Simulation summary

Crystal	Symmetry	Case	Functional	Result
TiTeSe2S2	P-1	+2.4% biaxial strain in the (100) plane	rVV10	minimum optical phonon frequency ω_min at the Γ point (imaginary modes negative) -104.0 1/cm
ilmenite cadmium metastannate	-	+0.75% uniaxial strain along [11-20]	PBEsol	mean atomic volume 13.0 Å3/atom
TaGaB	P21/m	-	LDA	DOS within ~0.4 eV of EF 0.359 states/eV per atom
Zn2AgAu2Sr	P-3m1, No. 164	-	rSCAN	DOS within ~0.2 eV of EF 0.347 states/eV per atom